DFT results

crystal	space group	case	functional	remark	result
hexagonal Pt₂Zn₄InSi	P-6m2	-	DFT (PBEsol)	-	density of states within about 0.2 eV of the Fermi level 0.193 states/eV per atom
antiperovskite Cu₄N	-	-	r2SCAN+SOC	-	density of states within about 0.2 eV of the Fermi level 0.334 states/eV per atom
tetragonal Sc₅Cu₄Al	P4/mmm	uniaxial strain ∥ [100]: +1.5%	SG4	-	density of states within about 0.2 eV of the Fermi level 0.714 states/eV per atom; energy relative to the unstrained cell 0.876 meV/atom; uniaxial stress, positive in tension 1.155 GPa
trigonal SrLaZn₂Si₂	P-3m1	-	HSE06 hybrid DFT	-	density of states within about 0.2 eV of the Fermi level 0.317 states/eV per atom
cubic TaCo₂	Fd-3m	uniaxial strain ∥ [111]: -3%	r2SCAN meta-GGA	-	density of states within about 0.2 eV of the Fermi level 0.910 states/eV per atom; spin polarisation near the Fermi level 8.54 %; largest spin moment on one atom 1.450 μB
trigonal CoPdNiSi₆	P3m1	-	SCAN	-	density of states within about 0.2 eV of the Fermi level 0.176 states/eV per atom
monoclinic Hf₂Ta₃Bi₄	Cm	using the Hf₂Ta₃Sb₄ cell parameters	DFT (PBEsol)	-	density of states within about 0.2 eV of the Fermi level 0.574 states/eV per atom
tetragonal WMoGeSi₃	P4mm	+2.25% biaxial strain parallel to (001)	optB88-vdW	-	density of states within about 0.2 eV of the Fermi level 0.110 states/eV per atom; energy relative to the unstrained cell 18.56 meV/atom; mean in-plane stress, positive in tension 8.931 GPa
tetragonal Mo2B	I4/mcm	-	DFT-LDA	-	density of states within about 0.2 eV of the Fermi level 0.685 states/eV per atom
face-centered cubic Rh	-	uniaxial strain ∥ [111]: -1.2%	r2SCAN meta-GGA	-	density of states within about 0.2 eV of the Fermi level 1.251 states/eV per atom; mean Fermi velocity 6.345 10⁵ m/s; energy relative to the unstrained cell 3.167 meV/atom; uniaxial stress, positive in tension -6.191 GPa
tetragonal CaCuO₂	P4/mmm	-	r2SCAN meta-GGA	-	density of states within about 0.2 eV of the Fermi level 0.173 states/eV per atom; mean Fermi velocity 6.797 10⁵ m/s
CrB-type ScSi	-	+3% biaxial strain parallel to (100)	HSE12s	-	density of states within about 0.2 eV of the Fermi level 0.427 states/eV per atom; mean Fermi velocity 5.617 10⁵ m/s
tetragonal Co₂Pd₂SbAs	P4mm	-	vdW-DF-cx	-	density of states within about 0.2 eV of the Fermi level 0.209 states/eV per atom
orthorhombic ZrSi₂	Cmcm	uniaxial strain ∥ [100]: +1.5%	MVS	doubtful: the k-mesh, or the interpolation on it, may be too coarse	density of states within about 0.2 eV of the Fermi level 0.232 states/eV per atom
tetragonal CrTiNbN₃	I4mm	-	DFT-LDA	not the ground state	density of states within about 0.2 eV of the Fermi level 0.486 states/eV per atom; spin polarisation near the Fermi level -0.77 %; largest spin moment on one atom 1.740 μB; magnetocrystalline anisotropy (positive for an easy axis) 0.021 meV/atom; magnetocrystalline anisotropy per volume (positive for an easy axis) 0.359 MJ/m³; orbital moment of the most magnetic element -0.032 μB
orthorhombic Mn₃Co₃Ni₂	Immm	+1% biaxial strain parallel to (100)	HSE12s	-	density of states within about 0.2 eV of the Fermi level 0.557 states/eV per atom; spin polarisation near the Fermi level -65.41 %; largest spin moment on one atom 3.827 μB